Calculated properties

Crystal	Symmetry	Case	Functional	Unit-cell edge length a [Å]	b-axis length [Å]	Length of lattice vector c [Å]	Density ρ [g/cm3]	Mean nearest-neighbor separation [Å]	Minimum distance from O to its nearest neighbors [Å]
FeAs2O	Pmc21	-2.4% uniaxial strain along [100]	r2SCAN+D3(BJ)	3.416	7.439	5.935	4.882	2.017	1.868